Simulation summary

Nb2Mo2S5Se3 in P3m1, +0.8% biaxial strain parallel to (0001) / PBE+D3(BJ) (remark: doubtful) / DOS within ~0.4 eV of E_F 0.380 states/eV per atom
Ge3Si3C in Cm, -1% strain applied along the [001] axis / DFT-LDA / DOS within ~0.4 eV of E_F 0.068 states/eV per atom